A (100)-oriented surface of La$_{2}$Au$_{2}$Cd (space group P4/mbm, no. 127) was studied in r2SCAN, where its E$_{surf}$ equals 0.9 J m⁻².